With GGA-PBEsol, we obtain for Pb3ZrNb2O9 (P4/mmm) (+2% biaxial strain in the (001) plane) a density of states within about 0.4 eV of the Fermi energy of 0.315 states/eV per atom, an energy difference ΔE with respect to the unstrained lattice of 11.65 meV/atom and an average in-plane normal stress (+ tensile, − compressive) of 6.936 GPa. With GFN1-xTB (tight binding), we obtain for ordered NbW₀.₅Mo₀.₅S₄ (Pmm2, no. 25) (uniaxially strained by +3% along [100]) (remark: doubtful: this method may have relaxed the cell to another structure than the given one) a density of states within about 0.4 eV of the Fermi energy of 0.580 states/eV per atom, an energy difference ΔE with respect to the unstrained lattice of 5.639 meV/atom and a uniaxial stress σ (positive in tension) of 3.298 GPa. Calculations on W₃NbS₈ (P6̄m2, no. 187) ((0001)-plane biaxial strain: +3%, cell clamped out of plane) with r2SCAN+rVV10 (remark: doubtful) yield a density of states within about 0.4 eV of the Fermi energy of 0.185 states/eV per atom. With DFT-LDA, we obtain for ordered Nb₄NiSn₀.₅Si₀.₅ (P422, no. 89) a density of states within about 0.4 eV of the Fermi energy of 0.868 states/eV per atom.